crystal & system & theory & remark & O K-edge absorption onset at a cross section of 0.25 Mb [eV] & center of gravity of the O K-edge absorption from 528 to 548 eV [eV] & energy position E$_{max}$ of the only O K-edge XAS maximum [eV] \\
\hline
low-density amorphous InGaZnO$_{4}$ (5.53 g/cm³) & O atom (neighbours Ga at 1.83 Å (which has 4 O), Ga at 1.83 Å (4 O), In at 2.08 Å (5 O)), undefected host, quenched structure no. 4, broadening width 1 eV, energies corrected to reproduce the experimental peak in ZnO & r2SCAN with a full core hole & such values missed their lab check; a learned potential made the glass & 533.07 & 538.66 & 535.5 \\